Simulation summary

Calculations on the addition channel of the gas-phase MoOCl4 + HF reaction leading to Mo(OH)Cl4F with ωB97X-D3(BJ) yield an atomic charge of Mo in the first reactant from Hirshfeld population analysis of 0.82 e, a length of the reacting H–F bond in the second reactant of 0.93 Å and a Mayer bond order of the reacting H-F bond in the second reactant of 0.97.